First-principles data

hexagonal CoTiGe (space group P-62m) by DFT-PBE -> atomic volume 13.8 A^3/atom
orthorhombic Al5Ni4Co (space group Cmmm) by MACE-MPA-0 (machine-learned potential) -> formation energy -0.65 eV/atom
rhombohedral NbTaLi2O6 (space group R3), neutral missing Li atom (site 2 of 2), 40-atom cell, from the pure elements by BLYP (remark: doubtful: it includes the strain energy of another functional's geometry) -> energy of formation 5.23 eV
cubic aluminum nitride (space group F-43m), (110) slab, 7.7 Å film by HSE06@PBE -> EA 2.81 eV; vs measured: AlN (P63mc): electron affinity 1.9 eV